{"formula": "hydroxylated monoclinic ZrO₂(1̄11) with 4.5 bridging OH nm⁻²", "case": "MoO2Cl2 adsorbed on a full inhibitor layer of butanethiol (bound by BuSH + OH* → C4H9S* + H2O; 3.0 per nm²), less one molecule per cell,, lateral cell area 1.33 nm², under 10 Pa of gas", "xc": "transition-state theory on r²SCAN+rVV10", "remark": "not checked against measurements; with estimated vibrations", "log10 θ_eq of the intact molecule at 400 °C, neglecting reactions": 0.0}
{"formula": "amorphous Si₃N₄ surface with 4.3 NH₂ nm⁻² and 4.3 NH nm⁻²", "case": "tetrakis(dimethylamido)hafnium adsorbed on a full inhibitor layer of acetic acid (bound by AcOH + NH2* → C2H3O2* + NH3; 4.3 per nm²), less one molecule per cell,, lateral cell area 1.16 nm², under 10 Pa of gas", "xc": "transition-state theory on rev-vdW-DF2//r²SCAN+rVV10", "remark": "not checked against measurements; one patch of a glass that a learned potential made; the slab has a lower form; with estimated vibrations", "log10 θ_eq of the intact molecule at 250 °C, neglecting reactions": -9.1}
{"formula": "methylated amorphous SiO2 (a model of SiOCH), with 2.8 Si-CH3 and 1.4 OH per nm²", "case": "bis(ethylcyclopentadienyl)ruthenium adsorbed on a full inhibitor layer of bis(dimethylamino)dimethylsilane (bound by SiMe2(NMe2)2 + H* → SiC4H12N* + C2H7N; 0.7 per nm²), 1.45 nm² cell, gas at 10 Pa", "xc": "transition-state theory on rev-vdW-DF2//r²SCAN+rVV10", "remark": "not checked against measurements; one patch of a glass that a learned potential made; the slab may have a lower form; with estimated vibrations", "log10 θ_eq of the intact molecule at 250 °C, neglecting reactions": -8.4}
{"formula": "bare Ru(0001) slab", "case": "RuO4 adsorbed on a full inhibitor layer of hexanethiol (bound by HexSH → C6H13S* + ½ H2; 5.7 per nm²), lateral cell area 1.57 nm², under 10 Pa of gas", "xc": "transition-state theory on rev-vdW-DF2//r²SCAN+rVV10", "remark": "not checked against measurements; each molecule is taken to wait as the bound ion; the adsorbed precursor is ionized, so this holds only at about one per cell; with estimated vibrations", "log10 θ_eq of the intact molecule at 250 °C, neglecting reactions": -3.2}
{"formula": "amorphous Al₂O₃ surface with an OH density of 7.2 nm⁻²", "case": "MoOF4 adsorbed on a full inhibitor layer of bis(dimethylamino)dimethylsilane (bound by SiMe2(NMe2)2 + H* → SiC4H12N* + C2H7N; 1.8 per nm²), lateral cell area 1.11 nm², under 10 Pa of gas", "xc": "transition-state theory on rev-vdW-DF2//r²SCAN+rVV10", "remark": "not checked against measurements; one patch of a glass that a learned potential made; the slab has a lower form; with estimated vibrations", "log10 θ_eq of the intact molecule at 400 °C, neglecting reactions": -5.8}
{"formula": "bare Cu(100)", "case": "aniline adsorbed, 1.01 nm² cell, gas at 10 Pa", "xc": "transition-state theory on r²SCAN+rVV10", "log10 θ_eq of the intact molecule at 250 °C, neglecting reactions": -0.3}
{"formula": "amorphous HfO₂ surface with an OH density of 6.7 nm⁻²", "case": "methoxo(methyl)bis(methylcyclopentadienyl)hafnium adsorbed on a full inhibitor layer of butanethiol (bound by BuSH + OH* → C4H9S* + H2O; 3.3 per nm²), less one molecule per cell,, lateral cell area 1.19 nm², under 10 Pa of gas", "xc": "transition-state theory on optB88-vdW//r²SCAN+rVV10", "remark": "not checked against measurements; one patch of a glass that a learned potential made; with estimated vibrations", "log10 θ_eq of the intact molecule at 250 °C, neglecting reactions": -4.2}
{"formula": "TiN(111) terminated by a full O overlayer where the next N plane would sit, with one H per three O", "case": "bis(dimethylamino)dimethylsilane adsorbed, lateral cell area 0.93 nm², under 10 Pa of gas", "xc": "transition-state theory on r²SCAN+rVV10", "remark": "not checked against measurements", "log10 θ_eq of the intact molecule at 250 °C, neglecting reactions": -3.6}